Calculated properties

Q: What does r²SCAN on r²SCAN+rVV10 geometries give for a surface F atom (bonded to 2 Hf, and to Hf of the adsorbate; level with the adsorbate-free surface's top heavy atom) beside intact adsorbed HfCp(NMe2)3 on fluorinated m-HfO2(001) with 7.6 bridging F/nm² (0.95 nm⁻² coverage) (remark: one of several forms of this termination; the surface is metastable, as it has a lower form)?
A: The Bader charge of F (ground state) is -0.78 e and the Bader charge of F (with the core hole, counting its charge) is -0.05 e.